DFT results

Ti5NbAl2C4 (P3m1) by r2SCAN meta-GGA => phonon-limited in-plane resistivity ρab at room temperature 32.97 μΩ-cm, phonon-limited electrical resistivity ρc at room temperature 130.6 μΩ-cm, electron-phonon coupling parameter 0.372, mean free path of electrons at room temperature 6.516 nm
TlSe3Cl (R3m) by r2SCAN meta-GGA => volume per atom 32.5 Å^3/atom
Cu1 Nb1 (P2/m) by r2SCAN meta-GGA => unit-cell parameter a 4.830 angstrom, b-axis length 2.721 angstrom, unit cell dimension c 6.925 angstrom, ρ_calc 8.776 g/cm^3, mean distance to the closest neighbouring atom 2.705 angstrom, average distance between Cu and its 12 nearest neighbours 2.751 angstrom
As6 Ga7 N1 (I4̄m2) by GGA-PBEsol (remark: doubtful: the gap is so narrow that the bands may be crossed or inverted) => calculated direct band gap 0.101 eV
Au1 Br1 Cs1 Rb1 (F4̄3m) by PET-MAD-S 1.6+D3(BJ) (machine-learned potential) => bulk elastic modulus 9 GPa
Au1 Pd1 Zr4 (I422) by EAM (force field) => softest optical mode frequency at q = 0 (negative if unstable) 46.79 1/cm
Ag1 Li2 P1 S4 (I4̄2m) by MACE-MPA-0 (machine-learned potential) => softest optical mode frequency at q = 0 (negative if unstable) 49.10 1/cm
Ba2 Bi2 Ca3 O2 (P4̄m2) by GGA-PBEsol => volume per atom 27.8 Å^3/atom